Computed values

Cd + Lu system (two neutral atoms in free space), lowest electronic state found, head-on collision, by centre-of-mass energy by scalar-relativistic LDA (remark: not checked against measurements) -> classical turning point at 1000 eV 0.722 angstrom, classical turning point at 3000 eV 0.532 angstrom
Tc + Hf system (two neutral atoms in free space), lowest electronic state found, head-on collision, by centre-of-mass energy by scalar-relativistic CCSD(T) (remark: not checked against measurements; lacks spin-orbit coupling, which matters here; less sure, as one determinant describes the pair poorly) -> classical turning point at 1 eV 1.669 angstrom, classical turning point at 3 eV 1.620 angstrom, classical turning point at 10 eV 1.509 angstrom, classical turning point at 30 eV 1.354 angstrom
C + Xe system (two neutral atoms in free space), lowest electronic state found, head-on collision, by centre-of-mass energy by scalar-relativistic PBE0 (remark: not checked against measurements) -> classical turning point at 1 eV 1.872 angstrom, classical turning point at 3 eV 1.683 angstrom, classical turning point at 10 eV 1.438 angstrom, classical turning point at 30 eV 1.199 angstrom, classical turning point at 100 eV 0.919 angstrom, classical turning point at 300 eV 0.662 angstrom
Nb + Mo system (two neutral atoms in free space), lowest electronic state found, head-on collision, by centre-of-mass energy by scalar-relativistic Hartree-Fock (remark: not checked against measurements) -> classical turning point at 3 eV 1.926 angstrom, classical turning point at 10 eV 1.598 angstrom, classical turning point at 30 eV 1.365 angstrom, classical turning point at 100 eV 1.123 angstrom, classical turning point at 300 eV 0.907 angstrom, classical turning point at 1000 eV 0.667 angstrom
an isolated pair of neutral Zr and Ag atoms, lowest electronic state found, head-on collision, by centre-of-mass energy by scalar-relativistic r2SCAN (remark: not checked against measurements) -> classical turning point at 300 eV 0.919 angstrom, classical turning point at 1000 eV 0.686 angstrom, classical turning point at 3000 eV 0.4843 angstrom
Br + Bi system (two neutral atoms in free space), lowest electronic state found, head-on collision, by centre-of-mass energy by scalar-relativistic CCSD(T) (remark: not checked against measurements; lacks spin-orbit coupling, which matters here) -> classical turning point at 1 eV 2.045 angstrom, classical turning point at 3 eV 1.954 angstrom, classical turning point at 10 eV 1.770 angstrom, classical turning point at 30 eV 1.533 angstrom, classical turning point at 100 eV 1.233 angstrom
an isolated pair of neutral Te and La atoms, lowest electronic state found, head-on collision, by centre-of-mass energy by scalar-relativistic LDA (remark: not checked against measurements) -> classical turning point at 1000 eV 0.744 angstrom, classical turning point at 3000 eV 0.536 angstrom
Li + Cu system (two neutral atoms in free space), lowest electronic state found, head-on collision, by centre-of-mass energy by scalar-relativistic Hartree-Fock (remark: not checked against measurements) -> classical turning point at 1000 eV 0.2631 angstrom, classical turning point at 3000 eV 0.1554 angstrom